Simulation summary

Within LAK on r2SCAN geometries, an O atom (bonded to 2 In and 1 Zn; 3.79 Å from the defect) at an O vacancy holding one H (charge -1; as H on metal; the missing O was bonded to 2 Ga and 2 Zn; nearest metals Zn at 1.3 Å, Zn at 1.6 Å, Ga at 2.3 Å, In at 2.8 Å and Ga at 3.2 Å) in a-InGaZnO4 (cooling rate 3 K/ps) (remark: such values missed their lab check; a learned potential made the glass; it may ionize in a larger cell; metals trap two of the electrons, and in HSE06 such forms are almost never as stable as charge +1) is found to have a C_Q (e²qQ/h) of ¹⁷O of 4.30 MHz.